Simulation summary

MoNAs (Cmc21, orthorhombic)
functional: HISS
volume: 12 A^3/atom

WC-type RuB, +3.6% biaxial strain in the (11-20) plane
functional: rev-vdW-DF2
volume: 11 A^3/atom